{"formula": "strontium calcium vanadium oxide SrCaVO4", "sg": "I4mm, No. 107", "xc": "PET-OMat-S (machine-learned potential)", "V/N [Å³/atom]": 13.2}
{"formula": "Au2MgInSn intermetallic", "sg": "P-6m2, No. 187", "xc": "MACE-MPA-0 (machine-learned potential)", "E_f [eV atom⁻¹]": -0.33}
{"formula": "monoclinic calcium dicarbide-III", "xc": "PBEsol", "static k value": 9.2}
{"formula": "ZrHf4S2Se8", "sg": "P-3m1, No. 164", "xc": "PET-OMAD-S+D3(BJ) (machine-learned potential)", "remark": "without LO-TO splitting", "ω_max(Γ) [cm^-1]": 309}